First-principles data

At the HSE06 level, a defect pair of silicon incorporated on the yttrium sublattice and zirconium incorporated on the yttrium sublattice (Si_Y–Zr_Y) in cubic yttria (energetically preferred configuration in each charge state) (remark: the supercell may bias an open shell's anisotropy; not checked against measurements) shows a minimum dE_f/dε over defect orientations for biaxial tensile strain in the (001) plane, q = -1, E_F at the VBM of -71 meV/%, a biaxial strain coefficient of the defect formation energy ((001) plane, tensile positive), highest value over all orientations, charge state -1, Fermi energy at the valence-band edge of 83 meV/%, a strain derivative of the defect formation energy for uniaxial stress along [110] (tensile strain positive), charge state -1, E_F at the VBM, minimum over defect orientations of -44 meV/% and an upper limit over orientations of the formation energy vs. tensile strain slope, uniaxial stress along [110], charge -1, Fermi energy at the valence band edge of 97 meV/%.
At the r²SCAN level, Ga on Al's site next to N on O's site in θ-Al2O3 in C2/m (in its lowest form at each charge) (remark: the supercell may bias an open shell's anisotropy; not checked against measurements) shows a dE_f/dε for biaxial strain in the (001) plane, tension positive, q = 0 of -122 meV/% and a ∂E_form/∂ε for [100] uniaxial loading with free lateral relaxation, tensile strain positive, charge 0 of -41 meV/%.